Simulation summary

When P6$_{3}$/mmc AuSn(10$\bar{1}$1) on top of R$\bar{3}$m KNdTe$_{2}$(10$\bar{1}$4) is calculated with r²SCAN+rVV10 (remark: this method failed a lab check: work of separation), the W$_{sep}$ is 0.753 J m⁻².

We ran r²SCAN+rVV10 on R32 Ni$_{3}$Se$_{2}$(10$\bar{1}$1) on top of P2$_{1}$/c MoO$_{2}$(010) and found that its W$_{sep}$ is 0.604 J m⁻², its shortest interatomic distance across the interface is 1.94 Å and its interfacial contact potential is -1.45 eV.

We ran r²SCAN+rVV10 on P63/mmc PtSb(10-11) on Fm-3m Cu(100), fit 3 and found that its W$_{sep}$ is 2.45 J m⁻², its shortest interatomic distance across the interface is 2.47 Å and its interfacial contact potential is 0.166 eV.

When Fm$\bar{3}$m Ni(111) on top of P6$_{3}$/mmc LiNbO$_{2}$(0001) is calculated with r²SCAN+rVV10 (remark: this method failed a lab check: work of separation), the W$_{sep}$ is 0.983 J m⁻².

When C222$_{1}$ BaNb$_{2}$O$_{6}$(001) on top of P2$_{1}$/c HfO$_{2}$(111) is calculated with r²SCAN+rVV10, the W$_{sep}$ is 1.85 J m⁻², the shortest interatomic distance across the interface is 1.95 Å and the interface dipole is -0.514 eV.

We ran r²SCAN+rVV10 on P$\bar{4}$m2 Si$_{3}$Ge(112) [diamond structure (110)] on top of P$\bar{4}$m2 CdZnTe$_{2}$(100) [zincblende (110)] and found that its W$_{sep}$ is 1.21 J m⁻², its shortest interatomic distance across the interface is 2.32 Å and its interface dipole is 0.539 eV.

We ran r²SCAN+rVV10 on P$\bar{3}$1m Li$_{2}$ZrF$_{6}$(10$\bar{1}$0) on top of P4$_{2}$/mnm SnO$_{2}$(100) and found that its W$_{sep}$ is 0.462 J m⁻², its shortest interatomic distance across the interface is 1.86 Å and its interface dipole is -1.30 eV.

When C2/c BiVO4(11-1) on P63mc ZnO(10-10) is calculated with r²SCAN+rVV10, the W$_{sep}$ is 0.913 J m⁻², the shortest interatomic distance across the interface is 1.99 Å and the interface dipole is -0.546 eV.

We ran r²SCAN+rVV10 on Im$\bar{3}$m Na(110) on top of P6$_{2}$22 TaGe$_{2}$(10$\bar{1}$0) and found that its W$_{sep}$ is 1.46 J m⁻², its shortest interatomic distance across the interface is 2.84 Å and its interfacial contact potential is -1.77 eV.

When R$\bar{3}$m SrSn$_{2}$As$_{2}$(0001) on top of Pm$\bar{3}$m Ti$_{3}$AlN(111) is calculated with r²SCAN+rVV10, the W$_{sep}$ is 2.31 J m⁻², the shortest interatomic distance across the interface is 2.53 Å and the interfacial contact potential is -0.724 eV.

We ran r²SCAN+rVV10 on Im-3m Nb(110) on R-3m Bi2Se3(0001) (remark: this method failed a lab check: work of separation) and found that its W$_{sep}$ is 2.64 J m⁻².

We ran r²SCAN+rVV10 on Fm$\bar{3}$m CeO$_{2}$(111) on top of Fm$\bar{3}$m LiF(100) and found that its W$_{sep}$ is 0.449 J m⁻², its shortest interatomic distance across the interface is 2.04 Å and its interface dipole is 0.420 eV.